Computed values

When the Langmuir–Hinshelwood step cyclo[C(CH2CH2)CHCHCHCHCH](a) + O(a) → cyclo[C(CHCH2)CHCHCHCHCH](a) + OH(a) over Ru(10-15) is calculated with optB88-vdW//rev-vdW-DF2 (remark: not checked against measurements), the reaction energy (each species adsorbed separately) is -0.28 eV.